Formula, Space group, Case, experiment, Theory, Remark, Result
gallium phosphate (GaPO₄), I-4, -, -, GGA-PBEsol, -, K_0 25 GPa
wurtzite-derived beryllium silicon nitride, -, -, -, r²SCAN, -, "lattice thermal conductivity along the a axis at room temperature from the Boltzmann transport equation with r2SCAN 146.64 W/m·K; component of the lattice thermal conductivity tensor along b at room temperature (DFT-r2SCAN, BTE) 140.83 W/m·K; lattice thermal conductivity κ_L in the c direction at room temperature from the phonon BTE with the r2SCAN functional 145.90 W/m·K; phonon mean free path at which the normalized cumulative κ_L reaches 0.5 (BTE with r2SCAN, T = 300 K) 192.7 nm; direction-averaged phonon thermal conductivity of the isotopically pure crystal at room temperature from the Boltzmann transport equation with r2SCAN 149.78 W/m·K; Γ_4ph/Γ_total of heat-carrying phonons at room temperature (r2SCAN, BTE) 1.8 %"
indium antimonide (InSb), F-43m, temperature: 300, thermal conductivity 15.5 W/(m K) (lattice part), "Boltzmann equation in PET-MAD, on a structure that the potential relaxed and DFT didn't", -, "directionally averaged lattice contribution to the thermal conductivity at room temperature (MLFF + BTE) 16.43 W/m·K; maximum directional lattice thermal conductivity κ_lat at room temperature (BTE with MLIP force constants) 16.43 W/m·K; min. principal κ_L (300 K, BTE, MLIP) 16.43 W/m·K; ratio of largest to smallest principal lattice thermal conductivity at room temperature from the phonon Boltzmann equation with a machine-learnt potential 1.00; isotropic average of κ_l at room temperature in the absence of isotopic disorder (MLFF-based Boltzmann transport calculation) 16.53 W/m·K; average phonon linewidth as a percentage of frequency at room temperature from a BTE calculation with a machine learning potential (MLP) 0.98 %"
HfSnO4, Cmmm, -, -, "strained cells' levels (r²SCAN, without spin-orbit coupling)", -, deformation potential Ξ of the conduction band 6.1 eV
tetragonal magnesium orthotitanate, -, -, density 3.52 g/cm³ (tetragonal), r²SCAN, -, density ρ 3.55 g/cm³; decomposition energy ΔE_d (compound minus competing phases) 5 meV atom⁻¹; cohesive energy 5.94 eV/atom
β-ruthenium tetraphosphide, P-1, -, "band gap 0.64 eV (h, triclinic, powder, 400 to 550 K, thermal gap, twice the resistivity activation energy, resistivity vs temperature)", HSE, -, calculated E_g 1.92 eV
Sc₂HfN₃, P-3m1, -, -, r²SCAN, -, mean atomic volume 11.4 Å^3/atom
CdGa₄P₄S, R3m, (11-23) surface plane, -, r²SCAN, may be polar, γ_surf 0.98 J/m²
Rb₂BaO₂, P2₁/c, (10-2) surface plane, -, r²SCAN, -, γ_surf 0.32 J/m²
MgAlSn, I4/mmm, -, -, r²SCAN, -, "current spin polarization (I_maj − I_min)/(I_maj + I_min) 0.00 %; ω_p,min over all directions 6.29 eV; maximum directional plasma frequency ω_p,max 7.59 eV; ρλ product 10.9 10⁻¹⁶ Ω m²; ρλ figure of merit along the optimum axis 10.0 10⁻¹⁶ Ω m²; resistivity–mean free path product along the least favorable axis 13.1 10⁻¹⁶ Ω m²"
Ra₄OF₆, P4₂/nmc, -, -, r²SCAN, -, high-frequency dielectric constant ε_∞ (r2SCAN) 2.45
spiroffite (Mn₂Te₃O₈), -, -, -, r²SCAN+U, -, density ρ 4.99 g/cm³; decomposition energy ΔE_d (compound minus competing phases) -18 meV atom⁻¹